Computed values

Within the study of adsorption in HSE06 (starting from r2SCAN's structures), Ba₄Pd₂HfO₈ (001) [Immm] (slab: large) is found to have an adsorption energy E_ads of H₂O calculated with the HSE06 hybrid functional of -0.84 eV.

Within the study of adsorption in HSE06 (starting from r2SCAN's structures), ZnFe₂(SeO₄)₄ (001) [P1̄] is found to have an adsorption energy E_ads of H₂O calculated with the HSE06 hybrid functional of -0.89 eV, an adsorption energy E_ads of NH₃ calculated with the HSE06 hybrid functional of -1.33 eV and a HSE06 adsorption energy difference (H₂O minus NH₃) of 0.44 eV.